Calculated properties

## monoclinic Ba$_2$Zr$_3$S$_8$ (space group C2/m)
r2SCAN+rVV10 and r2SCAN results
effective longitudinal optical phonon frequency: 36 meV

## monoclinic Cu$_6$Sn$_5$ (space group C2/c), at 300 K
r²SCAN results
median mean free path Λ of thermal energy carriers: 19 nm
median v$_g$ (heat carriers): 2.1 km/s
median lifetime of the phonons responsible for heat conduction: 8.2 ps

## cubic Cs$_2$ZnRu(CN)$_6$ (space group Fm-3m)
r²SCAN results
frequency of the most intense IR-active phonon: 2134 1/cm
integrated IR intensity (strongest peak): 4381 km/mol
total infrared absorption intensity: 5739 km/mol
highest polar LO phonon frequency: 2154 1/cm

## orthorhombic copper(II) sulfide, free holes
r2SCAN + spin-orbit coupling results
remark: The undoped crystal's own electrons and holes change the coefficient by 10 μV/K or more up to 10²¹ per cm³ at 300 K, up to 10²¹ at 600 K and up to 10²¹ at 900 K, and the second set's often at heavier doping and lower temperature too. Those values hang on the overlap, and on giving electrons and holes the same relaxation time. r2SCAN can close a real gap. HSE06 gives these bands no gap
Seebeck coefficient α for a doping density of 1e+18/cm³ at 600 K: 16 μV K⁻¹
Seebeck coefficient α for a doping density of 1e+19/cm³ at 600 K: 16 μV K⁻¹
Seebeck coefficient α for a doping density of 1e+20/cm³ at 600 K: 16 μV K⁻¹
Seebeck coefficient α for a doping density of 1e+21/cm³ at 600 K: 14 μV K⁻¹